Computed values

Crystal  Symmetry  Case  Method  Isomer shift at Ir nuclei with respect to a metallic Ir absorber [mm/s]  Quadrupole splitting ΔEQ of Ir [mm/s]  Ir-site Vzz [×10²¹ V/m²]  Ir quadrupolar asymmetry parameter ηQ
Ir3PdBa2O12  R-3m, No. 166  193Ir nuclear gamma resonance (NGR) spectrum  r2SCAN  0.47  -4.45  -27.2  0.61
C7H19Cl2IrOP2  Pc, No. 7  193Ir nuclear gamma resonance (NGR) spectrum  r2SCAN+rVV10  0.59  -4.06  -25.8  0.35
NaSm2IrO6  P21/c  193Ir Mössbauer spectrum  r2SCAN  0.02  4.44  28.6  0.20
IrErGe  Pnma, No. 62  193Ir nuclear gamma resonance (NGR) spectrum  r2SCAN  -0.01  2.46  13.9  0.96